Calculations on V_O defect in amorphous InGaZnO4 with a low density of 4.75 g/cm³ (realization no. 3 of the 168-atom cell) with DD-PBE0 (remark: a learned potential made the glass; not checked against measurements) yield a transition level below conduction band (+2/0, between each charge's most stable site) of 0.77 eV.